{"formula": "H-covered Si(111) with one adatom bound to each topmost Si", "case": "etch step (*Si)SiH2Cl + HF(g) + H2O(g) → *SiH + H2O(g) + SiH2ClF(g) (HF breaking the last Si-Si back bond, with H2O as the proton's relay), cell area 1.15 nm²", "xc": "rev-vdW-DF2//r2SCAN+rVV10", "remark": "r2SCAN+rVV10 missed its lab check on barriers", "activation energy from the adsorbed state [eV]": 1.07, "transition-state energy relative to the separated reactants [eV]": 0.38, "activation energy of the reverse reaction starting from the adsorbed products [eV]": 1.73, "overall activation energy (maximum energy rise from any state to any later state, desorption included) [eV]": 1.07}
{"formula": "aqueous Ge(SiH3)2(OH)-SiH3 + HF2⁻ reaction (Ge–Si cleavage, SiGe cluster model)", "case": "3 additional explicit water molecules, 1 M etchant, direct pathway without adduct formation", "xc": "ωB97M-V/SMD//B3LYP-D4", "remark": "this method missed its lab check; a structure keeps a stray imaginary mode; ωB97M-V's barriers for Ge and SiGe are far above those from measured etch rates", "ΔG‡(25 °C, largest rise from reactants or any earlier minimum) [kJ/mol]": 147.4, "log10 of the pseudo-first-order Eyring rate constant per bond in s⁻¹ at 25 °C and 1 mol/L etchant": -13.0, "decimal logarithm of the second-order Eyring rate coefficient per bond in dm³ mol⁻¹ s⁻¹ at 25 °C and infinite dilution": -13.0}
{"formula": "hydroxylated monoclinic HfO2(-111) surface with terminal and bridging OH densities of 2.3 and 2.3 nm⁻², respectively", "case": "reaction O-MoF5* + H2O → O-MoF4(OH)* + HF (co-reactant's ligand exchange; following O-H* + MoF6 → O-MoF5* + HF; the grafted Mo is bonded to two O of the surface), 1.31 nm² supercell", "xc": "r2SCAN+rVV10", "remark": "the reference surface relaxed to a lower form", "d(H–F) at the TS (bond formed) [Å]": 1.29, "d(Mo–O) at the TS (bond formed) [Å]": 2.14, "d(O–H) at the TS (bond cleaved) [Å]": 1.08, "d(Mo–F) at the TS (bond cleaved) [Å]": 2.59, "lower bound on ν_imag at the transition state [cm⁻¹]": 203}
{"formula": "the gas-phase reaction Ir(EtCp)(CO)2 + NH3 → Ir(NH2)(CO)2 + EtCpH", "xc": "transition-state theory on r2SCAN-D4//PBE0-D3(BJ)", "remark": "not checked against measurements; the saddle lies below the separated products; the barrier from the reactants' complex may be much higher", "log10 of the effective first-order rate constant in s⁻¹ for 100 Pa of coreactant at 200 °C": -8.3, "log10 of the effective first-order rate constant in s⁻¹ for 100 Pa of coreactant at 300 °C": -6.5, "log10 of the effective first-order rate constant in s⁻¹ for 100 Pa of coreactant at 400 °C": -5.2}
{"formula": "Al–Cl bond cleavage in Al(CH3CH(CH2)CH3)2Cl* to give Al(CH3CH(CH2)CH3)2* and Cl* on the Al-terminated (100) surface of RuAl", "xc": "harmonic transition-state theory on rev-vdW-DF2", "remark": "this method missed its lab check on barriers", "log10 k_fwd (s⁻¹) at 200 °C": 7.9, "log10 k_fwd (s⁻¹) at 300 °C": 8.8, "log10 k_fwd (s⁻¹) at 400 °C": 9.4, "log10 of the reverse rate constant in s⁻¹ at 300 °C, per site at unit coverages": 12.1, "log₁₀ of the surface reaction probability per collision from the gas phase at 300 °C": 0.0}
{"formula": "wurtzite AlN", "sg": "P63mc", "case": "C on Al's site, charge -1, C relaxed off the site, no free-carrier scattering, 1e20 defects/cm³, averaged over directions", "xc": "HSE06 (partly with r2SCAN force constants) + T-matrix and Boltzmann transport", "remark": "the same calculation in r2SCAN missed its lab check on dopants that give free carriers; the defect's scattering is probably a little low", "κ_ph at T = 200 K [W/m·K]": 281, "κ_ph at T = 400 K [W/m·K]": 132, "κ_ph at T = 600 K [W/m·K]": 90.6}
{"formula": "amorphous 5:1:3 indium-gallium-zinc oxide", "case": "O atom (bonded to 1 In and 2 Ga; 3.64 Å from the defect) at an O vacancy holding one H (charge -1; as H on metal; the missing O was bonded to 2 In, 1 Ga and 1 Zn; nearest metals In at 1.8 Å, In at 1.9 Å, In at 2.7 Å, In at 3.3 Å and Ga at 3.6 Å)", "xc": "r2SCAN meta-GGA", "remark": "not checked against measurements; a learned potential made the glass; it may ionize in a larger cell; metals trap two of the electrons, and in HSE06 such forms are almost never as stable as charge +1; without the cell's charged background, about 0.2 eV higher per unit of positive charge; with the core hole its sign may differ", "O 1s BE shift (initial state only) vs. mean O BE of the defect-free film [eV]": -0.01, "initial-state contribution to the O 1s binding energy shift, referenced to the same atom with no defect present [eV]": -0.59}
{"formula": "CH3N/δ-Ni2Si(100) (Ni-terminated, axes b < a < c)", "xc": "r2SCAN+rVV10//rev-vdW-DF2", "remark": "the same calculation in rev-vdW-DF2 missed its lab check", "formation energy relative to CH4(g), NH3(g) and H2(g) [eV]": 0.92}
{"formula": "one O atom filling a single Co vacancy 4.1 Å beneath the Al/Co-terminated (110) facet of CoAl", "case": "relaxed O position: off-site", "xc": "BEEF-vdW on rescaled rev-vdW-DF2 geometries", "remark": "the same calculation in rev-vdW-DF2 missed its lab check on pure metals", "formation energy of substitutional O from gaseous H2O, yielding H2 gas and ferromagnetic bulk Co [eV]": 1.97}
{"formula": "a (100) superlattice of rutile TiO2 and SnO2", "case": "3 and 3 cation planes in turn, stress-free, space group P2, the ideal rutile cell's axes", "xc": "DFT-LDA", "remark": "not checked against measurements", "a [Å]": 4.654, "b lattice parameter [Å]": 4.633, "unit cell parameter c [Å]": 3.067, "cell volume per formula unit [Å³]": 33.07, "maximum lattice angle deviation from 90° [degrees]": 0.1}
{"formula": "W on In's site with added H near the interface of amorphous HfO2 on amorphous In3GaZn2O8", "case": "3.0 Å into the amorphous In3GaZn2O8 from interface 1", "xc": "r2SCAN meta-GGA", "remark": "one site in one model; the passivant doesn't stay bonded at the defect; not checked against measurements", "binding energy versus interstitial H 6.3 Å into amorphous In3GaZn2O8, positive if bound, p-type limit with E_F at the a-In3GaZn2O8 VBM [eV]": -0.20, "E_b (positive if bound) vs. interstitial H 6.3 Å into amorphous In3GaZn2O8, E_F at mid-gap of amorphous In3GaZn2O8 [eV]": -0.20, "binding energy of H relative to interstitial H at 6.3 Å into the amorphous In3GaZn2O8, positive for bound, E_F at the a-In3GaZn2O8 CBM [eV]": -0.20}
{"formula": "an O vacancy with added N near the interface of amorphous Al2O3 on amorphous InGaZnO4", "case": "2.4 Å into the amorphous InGaZnO4 from interface 1", "xc": "HISS", "remark": "one site in one model; a nearby site is lower; a lower state of another sort isn't counted; a lower structure may be missing; includes a wider rearrangement of the stack; its depth differs with its charge; not checked against measurements", "DFT reaction energy of passivation against N2 molecules, E_F at mid-gap in amorphous InGaZnO4 (negative values exothermic) [eV]": 1.63, "reaction energy of passivation by NH3 with release of 3/2 H2, Fermi level at midgap of amorphous InGaZnO4 (negative = exothermic) [eV]": 2.85}
{"formula": "thermal-mode ALD Ru on Ru(0001) (precursor: RuOF4, co-reactant: Zn(C2H5)2)", "case": "doses: 10 Pa for 2 s then 100 Pa for 10 s, with 5 s purges", "xc": "a mean-field microkinetic model on optB88-vdW//rev-vdW-DF2 (worse than guessing on published processes)", "remark": "this model missed its lab check; no growth of Ru; that may be false, as this functional puts deposition too far uphill; a gap in growth may be false, as a full layer can jam in the model", "net per-cycle Ru growth at 400 °C [atoms/nm²]": 0.035}
{"formula": "C-doped W(110) (one substitutional C in the topmost layer)", "case": "relaxed C position: off-site", "xc": "r2SCAN+rVV10 on rescaled rev-vdW-DF2 geometries", "remark": "the same calculation in rev-vdW-DF2 missed its lab check on pure metals", "formation energy of substitutional C at the W site with respect to CH4(g) − 2 H2(g) and W(s) [eV]": 2.81, "segregation energy E_seg with respect to the same type of site at a depth of 4.4 Å (negative if this site is favoured) [eV]": -1.91}
{"formula": "perovskite SrTiO3 with 1 Ba for Sr in 4 formula units", "case": "(001) film at -3% biaxial strain, space group Cmm2", "xc": "HSE06 on r2SCAN+rVV10 geometries", "remark": "not checked against measurements; for one orientation of the dopants", "computed E_g [eV]": 3.61}
{"formula": "amorphous 3:2:1 indium-gallium-zinc oxide", "case": "H atom (neighbours Ga at 1.64 Å (which has 3 O), Zn at 1.80 Å (4 O); nearest O at 2.60 and 2.60 Å) at an O vacancy holding one H (charge 0; as H on metal; the missing O was bonded to 1 In, 1 Ga and 1 Zn; nearest metals Zn at 1.9 Å, Ga at 1.9 Å, In at 2.2 Å, Ga at 3.3 Å and Ga at 3.8 Å)", "xc": "r2SCAN meta-GGA", "remark": "not checked against measurements; a learned potential made the glass; this form is never the stable one in HSE06", "A_iso(¹H) [MHz]": 39.4, "smallest-magnitude eigenvalue of the ¹H hyperfine matrix [MHz]": 37.7, "principal value of A(¹H) with the second-largest magnitude [MHz]": 37.8, "¹H hyperfine coupling tensor principal component (largest in magnitude) [MHz]": 42.7}
{"formula": "dissociation of adsorbed AlHI into adsorbed AlI and H on the Al/Ir-terminated IrAl(110) surface", "xc": "harmonic transition-state theory on optB88-vdW//rev-vdW-DF2", "remark": "the same calculation in rev-vdW-DF2 missed its lab check on barriers", "log10 of the reverse rate constant in s⁻¹ at 300 °C, per site at unit coverages": 10.7}
{"formula": "isolated Kr⁰–Hg⁰ atom pair", "case": "lowest-energy state found, with respect to the isolated atoms", "xc": "scalar-relativistic ωB97M-V", "remark": "not checked against measurements", "interaction potential at an internuclear distance of 0.35 Å [eV]": 9832.1, "interaction potential at an internuclear distance of 0.4 Å [eV]": 6790.3, "interaction potential at an internuclear distance of 0.45 Å [eV]": 4787.5, "interaction potential at an internuclear distance of 0.5 Å [eV]": 3406.4, "interaction potential at an internuclear distance of 0.6 Å [eV]": 1831.6, "interaction potential at an internuclear distance of 0.7 Å [eV]": 1068.5}
{"formula": "non-crystalline Si3N4 with 4.3 surface NH2 and 4.3 surface NH per square nanometer", "case": "reaction [C4H11N]* + MoO2Cl2 → [C4H11N]·MoO2Cl2 at a full inhibitor layer of butylamine (bound by BuNH2 → C4H11N*; 1.7 per nm²), 1.16 nm² supercell, gas pressure 10 Pa", "xc": "transition-state theory on HSE06-D3(BJ)//r2SCAN+rVV10", "remark": "not checked against measurements; its edge-sharing tetrahedra may be unusually reactive; one patch of a glass that a learned potential made; the slab has a lower form; with estimated vibrations", "E_a,des of the gaseous product at 400 °C (Arrhenius) [eV]": 1.28, "log10 k in s⁻¹ for the product desorption step at 400 °C": 9.0}
{"formula": "Si(110), with one H on each top Si atom versus amorphous SiO2 with 4.1 OH per nm²", "case": "initial uptake of methylsilane with no inhibitor, precursor partial pressure 10 Pa", "xc": "transition-state theory on optB88-vdW//r2SCAN+rVV10 (no better than guessing on published processes)", "remark": "r2SCAN+rVV10 missed its lab check on sticking probabilities; first steps on ideal surfaces, not a film's selectivity; one patch of a glass that a learned potential made; the slab has a lower form; this approach missed its lab check on selectivity; uptake on H-terminated Si(110) may be too low", "log10 of the uptake rate on H-terminated Si(110) over that on SiO2 (400 °C)": -9.1, "log10 of the uptake rate on H-terminated Si(110) over that on SiO2 (500 °C)": -7.7, "log10 of the uptake rate on H-terminated Si(110) over that on SiO2 (600 °C)": -6.6}
{"formula": "bare TiN(100)", "case": "tricarbonyl(2,3-dimethylbutadiene)ruthenium adsorbed on a full inhibitor layer of butanethiol (bound by BuSH → C4H9S* + ½ H2; 5.6 per nm²), 1.78 nm² cell", "xc": "r2SCAN+rVV10", "remark": "its electronic state is in doubt; the reference layer relaxed to a lower form", "interatomic distance of the closest molecule–inhibitor hydrogen–hydrogen pair [Å]": 2.20, "Ru height of the precursor above the pristine layer's top heavy atom [Å]": 4.0, "Bader net charge of the adsorbate [e]": -0.01}
{"formula": "the gas-phase reaction TaF4(OiPr) → TaHF4 + Me2CO", "xc": "ωB97M-V", "remark": "not checked against measurements; the saddle lies below the separated products", "one-step enthalpic barrier at 298 K [kJ/mol]": 155.8, "Δ‡G (one step, 298 K, 1 bar) [kJ/mol]": 164, "Δ‡G (one step, 500 K, 1 bar) [kJ/mol]": 167, "Δ‡G (one step, 700 K, 1 bar) [kJ/mol]": 171, "ΔS‡ (298 K, 1 bar), one step [J/(mol K)]": -26}
{"formula": "gaseous ZnMe(OSiH3)", "case": "name: methyl(siloxo)zinc", "xc": "B2GP-PLYP-D3(BJ)//ωB97X-D3(BJ)", "remark": "not checked against measurements", "vertical IP [eV]": 10.56, "adiabatic ionization energy [eV]": 9.96, "adiabatic electron affinity [eV]": 0.04, "E(neutral) − E(anion) at the anion's equilibrium geometry [eV]": 1.06}
{"formula": "amorphous WO3 slab with a surface OH density of 4.1 per nm², modeling the native oxide on tungsten", "case": "(cyclopentadienyl)tris(dimethylamido)hafnium adsorbed, surface cell area 1.46 nm²", "xc": "r2SCAN+rVV10", "remark": "not checked against measurements; one patch of a glass that a learned potential made", "E_ads of the molecule (negative = bound) [eV]": -1.79}
{"formula": "oxidative addition Co(CO)2(NO)(g) + HCl(g) → CoHCl(CO)2(NO)(g)", "xc": "ωB97X-D3(BJ)", "remark": "spin-contaminated", "activation entropy at 298 K and 1 bar relative to the separated reactants on the singlet surface [J/(mol K)]": -140.5, "zero-point vibrational energy contribution to the enthalpy of activation from separated reactants along the singlet path [kJ/mol]": 1.7}
{"formula": "Ta-doped Ir(111) (one substitutional dopant, site 4.4 Å below the surface)", "xc": "rev-vdW-DF2", "remark": "this method missed its lab check on pure metals", "substitution energy of Ta for Ir relative to bulk Ta and bulk Ir [eV]": -2.24}
{"formula": "low-density amorphous InGaZnO4 (5.53 g/cm³)", "case": "Ga atom (bonded to 4 O; 3.17 Å from the defect) at an O vacancy holding two H (charge 0; as two H on metals; the missing O was bonded to 2 In and 1 Zn; nearest metals In at 2.0 Å, Zn at 2.1 Å, In at 2.1 Å, Zn at 3.6 Å and Zn at 3.6 Å)", "xc": "r2SCAN meta-GGA", "remark": "such values missed their lab check; a learned potential made the glass", "⁷¹Ga quadrupolar coupling constant C_Q [MHz]": 19.4, "asymmetry η_Q of the quadrupole coupling tensor": 0.32}
{"formula": "In/Cu(100) surface alloy with 0.25 ML In in the top layer", "xc": "r2SCAN+rVV10", "remark": "the added element's arrangement is assumed", "Cu d-band center relative to E_F, topmost layer [eV]": -2.74}
{"formula": "oxygen vacancy in an O-rich Mo(110)/m-HfO2(010)/Mo(110) stack (5.6 additional O per nm²)", "case": "3-fold Hf-coordinated site in m-HfO2, 4.5 Å from the electrode's outermost plane at interface 1, 9.4×10¹³ cm⁻²", "xc": "LAK", "remark": "one site in one model; not checked against measurements", "E_form (E_F = electrode Fermi level, μ referenced to molecular O2) [eV]": 6.44, "O scavenging energy, site to electrode interstitial (negative if favorable) [eV]": 5.78, "energy to move O from this site to the nearer interface (negative if favorable) [eV]": 2.63}
{"formula": "clean Rh(111)", "case": "N atom (bonded to 2 C and Si, and to Rh of the surface; one of 2 alike) of intact adsorbed SiMe2(NMe2)2, θ = 1.01 nm⁻²", "xc": "RPBE ΔSCF on r2SCAN+rVV10 geometries", "remark": "its lab check passed, but had no case like this", "N 1s BE (vs. E_F, one-point calibration to experiment) [eV]": 399.63}
{"formula": "isolated Lu⁰–Os⁰ atom pair", "case": "collision: head-on, energy: CM frame, electronic state: lowest found", "xc": "scalar-relativistic MP2", "remark": "not checked against measurements; lacks spin-orbit coupling, which matters here; less sure, as one determinant describes the pair poorly; far from CCSD(T), as second order isn't enough", "apsis of the collision at 1 eV [Å]": 1.716, "apsis of the collision at 3 eV [Å]": 1.660}
{"formula": "one N atom replacing one O atom in amorphous In-Ga-Zn oxide (In:Ga:Zn atomic ratio 1:1:2)", "case": "at an O site with original bond lengths of 1.92 and 1.95 Å (Zn–O) and 2.11 Å (In–O), E_F at the CBM, relative to ½N2 and ½O2", "xc": "HSE06 hybrid DFT", "remark": "a learned potential made the glass; not checked against measurements, and a related check on crystals missed; a single hole may be bound too weakly; one site in one model", "defect formation energy E^f[X^q] for q = 0 [eV]": 4.68}